Calculated properties

| crystal | space group | method | result |
|---|---|---|---|
| SrIn3Sn | Cmcm, no. 63 | r²SCAN | plasma energy ħω_p 4.95 eV; rms band velocity at the Fermi level 9.72 ×10⁵ m/s; resistivity–mean free path product (ρλ) 21.3 ×10⁻¹⁶ Ω m²; ħω_p,min 2.41 eV; maximum plasma energy ħω_p 5.93 eV; ρλ product along the best axis 16.1 ×10⁻¹⁶ Ω m² |
| ZrMn2 | R-3m, no. 166 | r²SCAN | plasma energy ħω_p 3.27 eV; rms band velocity at the Fermi level 2.92 ×10⁵ m/s; resistivity–mean free path product (ρλ) 14.5 ×10⁻¹⁶ Ω m²; ħω_p,min 3.27 eV; maximum plasma energy ħω_p 3.28 eV; ρλ product along the best axis 14.3 ×10⁻¹⁶ Ω m² |
| ZrTaGe2Sb2 | P4mm, no. 99 | r²SCAN | plasma energy ħω_p 3.18 eV; rms band velocity at the Fermi level 5.25 ×10⁵ m/s; resistivity–mean free path product (ρλ) 28.6 ×10⁻¹⁶ Ω m²; ħω_p,min 1.62 eV; maximum plasma energy ħω_p 3.72 eV; ρλ product along the best axis 21.6 ×10⁻¹⁶ Ω m² |
| CaRhZn4 | F-43m, no. 216 | r²SCAN | plasma energy ħω_p 4.30 eV; rms band velocity at the Fermi level 4.29 ×10⁵ m/s; resistivity–mean free path product (ρλ) 12.4 ×10⁻¹⁶ Ω m² |
| ScZn2Ge | P4/mmm, no. 123 | r²SCAN | plasma energy ħω_p 6.08 eV; rms band velocity at the Fermi level 9.32 ×10⁵ m/s; resistivity–mean free path product (ρλ) 12.9 ×10⁻¹⁶ Ω m²; ħω_p,min 5.56 eV; maximum plasma energy ħω_p 6.32 eV; ρλ product along the best axis 12.2 ×10⁻¹⁶ Ω m² |
| Mg2Cu3Au4 | C2/m, no. 12 | r²SCAN | plasma energy ħω_p 7.07 eV; rms band velocity at the Fermi level 10.9 ×10⁵ m/s; resistivity–mean free path product (ρλ) 11.1 ×10⁻¹⁶ Ω m²; ħω_p,min 6.66 eV; maximum plasma energy ħω_p 7.49 eV; ρλ product along the best axis 9.94 ×10⁻¹⁶ Ω m² |
| Mn2CuSn2 | Pmma, no. 51 | r²SCAN | plasma energy ħω_p 2.84 eV; rms band velocity at the Fermi level 3.79 ×10⁵ m/s; resistivity–mean free path product (ρλ) 25.2 ×10⁻¹⁶ Ω m²; ħω_p,min 2.17 eV; maximum plasma energy ħω_p 3.47 eV; ρλ product along the best axis 19.3 ×10⁻¹⁶ Ω m² |
| BaCu3 | P63/mmc, no. 194 | r²SCAN | plasma energy ħω_p 3.88 eV; rms band velocity at the Fermi level 4.93 ×10⁵ m/s; resistivity–mean free path product (ρλ) 19.5 ×10⁻¹⁶ Ω m²; ħω_p,min 2.33 eV; maximum plasma energy ħω_p 4.46 eV; ρλ product along the best axis 15.7 ×10⁻¹⁶ Ω m² |